Al(C2H5)2(dmap) adsorbed on Al-terminated NiAl(100), dmap: 1-dimethylamino-2-propoxide; optB88-vdW//rev-vdW-DF2 (remark: the same calculation in rev-vdW-DF2 missed its lab check on binding energies); harmonic free energy of adsorption at 10 Pa (200 °C): -0.89 eV; harmonic free energy of adsorption at 10 Pa (300 °C): -0.57 eV; harmonic free energy of adsorption at 10 Pa (400 °C): -0.26 eV
AlClI2 adsorbate on Al/Cu-terminated θ-phase CuAl2(101); r2SCAN+rVV10//rev-vdW-DF2 (remark: the same calculation in rev-vdW-DF2 missed its lab check on binding energies; some starts fell apart, so it may be short-lived); harmonic free energy of adsorption at 10 Pa (200 °C): -0.79 eV; harmonic free energy of adsorption at 10 Pa (300 °C): -0.52 eV; harmonic free energy of adsorption at 10 Pa (400 °C): -0.27 eV
CH3NH2 on Al/Cu-terminated η2-CuAl(001) (axis setting b < c < a); optB88-vdW//rev-vdW-DF2 (remark: the same calculation in rev-vdW-DF2 missed its lab check on binding energies); harmonic free energy of adsorption at 10 Pa (200 °C): -0.14 eV; harmonic free energy of adsorption at 10 Pa (300 °C): 0.11 eV; harmonic free energy of adsorption at 10 Pa (400 °C): 0.35 eV
HfBr4* on Hf/N-terminated HfN(100); rev-vdW-DF2 (remark: this method missed its lab check on binding energies); harmonic free energy of adsorption at 10 Pa (200 °C): -3.03 eV; harmonic free energy of adsorption at 10 Pa (300 °C): -2.75 eV; harmonic free energy of adsorption at 10 Pa (400 °C): -2.46 eV
AlF3 adsorbed on the Pt (111) facet; r2SCAN+rVV10//rev-vdW-DF2 (remark: the same calculation in rev-vdW-DF2 missed its lab check on binding energies); harmonic free energy of adsorption at 10 Pa (200 °C): -0.21 eV; harmonic free energy of adsorption at 10 Pa (300 °C): 0.02 eV; harmonic free energy of adsorption at 10 Pa (400 °C): 0.25 eV
AlCpCl2 adsorbed on Al-terminated Ni2Al3(10-11); r2SCAN+rVV10//rev-vdW-DF2 (remark: the same calculation in rev-vdW-DF2 missed its lab check on binding energies); harmonic free energy of adsorption at 10 Pa (200 °C): -1.18 eV; harmonic free energy of adsorption at 10 Pa (300 °C): -0.93 eV; harmonic free energy of adsorption at 10 Pa (400 °C): -0.68 eV
BH2OC(CH3)(CHC(CH3)(O)) adsorbed on Ir(100); r2SCAN+rVV10//rev-vdW-DF2 (remark: the same calculation in rev-vdW-DF2 missed its lab check on binding energies; a bond is so stretched that an adsorbate may be little more than its pieces; a lower, chelated state may have been missed; some starts fell apart, so it may be short-lived); harmonic free energy of adsorption at 10 Pa (200 °C): -1.56 eV; harmonic free energy of adsorption at 10 Pa (300 °C): -1.25 eV; harmonic free energy of adsorption at 10 Pa (400 °C): -0.95 eV
Al(C2H5)2(CH3O) on Al-terminated ZrAl3(110) with the ZrAl₃-type (D0₂₃) structure; RPBE//rev-vdW-DF2 (remark: the same calculation in rev-vdW-DF2 missed its lab check on binding energies; some starts fell apart, so it may be short-lived); harmonic free energy of adsorption at 10 Pa (200 °C): 0.62 eV; harmonic free energy of adsorption at 10 Pa (300 °C): 0.92 eV; harmonic free energy of adsorption at 10 Pa (400 °C): 1.21 eV
CO* on Si/Ti-terminated Ti5Si3(0001); rev-vdW-DF2 (remark: this method missed its lab check on binding energies; the program warned about an electronic state); harmonic free energy of adsorption at 10 Pa (200 °C): -1.40 eV; harmonic free energy of adsorption at 10 Pa (300 °C): -1.15 eV; harmonic free energy of adsorption at 10 Pa (400 °C): -0.90 eV
Al(CH3)Cl2* on Al/Ru-terminated RuAl(110); optB88-vdW//rev-vdW-DF2 (remark: the same calculation in rev-vdW-DF2 missed its lab check on binding energies); harmonic free energy of adsorption at 10 Pa (200 °C): -0.79 eV; harmonic free energy of adsorption at 10 Pa (300 °C): -0.53 eV; harmonic free energy of adsorption at 10 Pa (400 °C): -0.26 eV
CH4 adsorbed on the Rh (100) facet; rev-vdW-DF2 (remark: this method missed its lab check on binding energies); harmonic free energy of adsorption at 10 Pa (200 °C): 0.63 eV; harmonic free energy of adsorption at 10 Pa (300 °C): 0.78 eV; harmonic free energy of adsorption at 10 Pa (400 °C): 0.93 eV
H2O2 adsorbed on the Co (0001) facet; rev-vdW-DF2 (remark: this method missed its lab check on binding energies; some starts fell apart, so it may be short-lived); harmonic free energy of adsorption at 10 Pa (200 °C): 0.52 eV; harmonic free energy of adsorption at 10 Pa (300 °C): 0.74 eV; harmonic free energy of adsorption at 10 Pa (400 °C): 0.96 eV